DFT results

1. (111) facet of MgO, hydroxylated to 13.1 bridging OH per nm², O atom (in C5H5MgO3; bonded to 2 O) of the adsorbed product of the step O-Mg(C5H5)* + O3 → O-Mg(C5H5O3)* (earlier: MgCp2 binds at O-H and loses Cp as CpH), adsorbed at a surface density of 1.09 × 10¹⁴ per cm²: r2SCAN ΔSCF on r2SCAN+rVV10 geometries (remark: its lab check passed, but had no case like this; the product may have lower forms; less sure, as electrons probably drifted into a level that the hole pulls down) core-level O 1s binding energy (from the vacuum level of the adsorbate-free surface, calibrated to one measured line) 536.97 eV, core-level O 1s binding-energy shift (relative to the substrate's own line) 4.74 eV, final-state (screening) part of the O 1s shift (relative to the substrate's own line) -0.21 eV
2. hydroxylated hexagonal La2O3(0001), with 10.0 OH per nm², surface O atom (bonded to H and 2 La, and to Al of the adsorbate; 0.2 Å above the adsorbate-free surface's top heavy atom) beside the adsorbed product of the step O-AlCl2* + H2O → O-AlCl(OH)* + HCl (earlier: AlCl3 monomer binds at O-H and loses Cl as HCl), coverage 0.83 per nm²: HSE06 ΔSCF on r2SCAN+rVV10 geometries (remark: its lab check passed, but had no case like this; one of several forms of this termination; the surface is metastable, as it has a lower form; the product may have lower forms; a little less sure, as it converged slowly) core-level O 1s binding energy (from the vacuum level of the adsorbate-free surface, calibrated to one measured line) 535.73 eV
3. amine-functionalized monoclinic HfO2(001) bearing 3.8 bridging NH2 and 3.8 bridging OH groups per square nanometer, O atom (in C5HF6O2; bonded to C, and to Hf of the surface) of reacted hexafluoroacetylacetone (enol) (split into C5HF6O2 (on Hf) and H (on O)), adsorbed at a surface density of 0.95 × 10¹⁴ per cm²: HSE06 ΔSCF on r2SCAN+rVV10 geometries (remark: its lab check passed, but had no case like this; the surface is metastable, as it has a lower form; other products may be lower) core-level O 1s binding energy (from the vacuum level of the adsorbate-free surface, calibrated to one measured line) 536.32 eV, core-level O 1s binding-energy shift (relative to the substrate's own line) 1.62 eV
4. monoclinic ZrO2(-111) hydroxylated to 4.5 bridged OH groups/nm², surface O atom (bonded to 3 Zr, and to Hf of the adsorbate; 1.0 Å below the adsorbate-free surface's top heavy atom) beside the adsorbed product of the step O-Hf(NMe2)3* + H2O → O-Hf(NMe2)2(OH)* + HNMe2 (earlier: Hf(NMe2)4 binds at O-H and loses NMe2 as HNMe2), adsorbed at a surface density of 0.75 × 10¹⁴ per cm²: PBEsol ΔSCF on r2SCAN+rVV10 geometries (remark: its lab check passed, but had no case like this; the product may have lower forms) core-level O 1s binding energy (from the vacuum level of the adsorbate-free surface, calibrated to one measured line) 534.80 eV, core-level O 1s binding-energy shift (relative to the substrate's own line) -0.03 eV
5. hydroxylated α-Al2O3(0001) slab carrying 15.3 bridging OH groups per square nanometer of surface, surface O atom (bonded to 2 Al, and to W of the adsorbate; accepting an H bond from O; level with the adsorbate-free surface's top heavy atom) beside the adsorbed product of the step O-WCl4* + H2O → O-WCl3(OH)* + HCl (earlier: WCl5 binds at O-H and loses Cl as HCl), adsorbed at a surface density of 0.73 × 10¹⁴ per cm²: r2SCAN ΔSCF on r2SCAN+rVV10 geometries (remark: its lab check passed, but had no case like this; the product may have lower forms) core-level O 1s binding energy (from the vacuum level of the adsorbate-free surface, calibrated to one measured line) 534.52 eV, core-level O 1s binding-energy shift (relative to the substrate's own line) 0.28 eV, initial-state part of the O 1s shift (relative to the substrate's own line) 0.80 eV, final-state (screening) part of the O 1s shift (relative to the substrate's own line) -0.52 eV
6. α-cristobalite SiO2(101) surface with 4.9 single silanol groups per nm², surface O atom (bonded to Si, and to V of the adsorbate; 0.1 Å above the adsorbate-free surface's top heavy atom) beside the adsorbed product of the step O-VOCl2* + H2O → O-VOCl(OH)* + HCl (earlier: VOCl3 binds at O-H and loses Cl as HCl), adsorbed at a surface density of 0.61 × 10¹⁴ per cm²: r2SCAN ΔSCF on r2SCAN+rVV10 geometries (remark: its lab check passed, but had no case like this; the product may have lower forms) core-level O 1s binding energy (from the vacuum level of the adsorbate-free surface, calibrated to one measured line) 537.58 eV, core-level O 1s binding-energy shift (relative to the substrate's own line) -0.39 eV, initial-state part of the O 1s shift (relative to the substrate's own line) 0.40 eV, final-state (screening) part of the O 1s shift (relative to the substrate's own line) -0.79 eV
7. ZnO(10-10) (wurtzite, clean surface), surface O atom (bonded to 4 Zn; 0.2 Å below the adsorbate-free surface's top heavy atom; one of 2 alike) beside reacted MoO2Cl2 (split into ClMoO2 (on O and Zn) and Cl (on Zn)), adsorbed at a surface density of 0.75 × 10¹⁴ per cm²: PBEsol ΔSCF on r2SCAN+rVV10 geometries (remark: its lab check passed, but had no case like this; other products may be lower) core-level O 1s binding energy (from the vacuum level of the adsorbate-free surface, calibrated to one measured line) 535.15 eV, core-level O 1s binding-energy shift (relative to the substrate's own line) -0.46 eV
8. OH-terminated amorphous InGaZnO4 (6.9 OH nm⁻²), surface O atom (bonded to 2 Ga; 1.0 Å below the adsorbate-free surface's top heavy atom) beside the adsorbed product of the step O-H* + O-Ta(NMe2)4* → (O)2Ta(NMe2)3* + HNMe2 (earlier: Ta(NMe2)5 binds at O-H and loses NMe2 as HNMe2), adsorbed at a surface density of 0.86 × 10¹⁴ per cm²: HSE06 ΔSCF on r2SCAN+rVV10 geometries (remark: its lab check passed, but had no case like this; one small patch, and a learned potential made the glass; the surface is metastable, as it has a lower form; the product may have lower forms) core-level O 1s binding energy (from the vacuum level of the adsorbate-free surface, calibrated to one measured line) 534.99 eV, core-level O 1s binding-energy shift (relative to the substrate's own line) 0.46 eV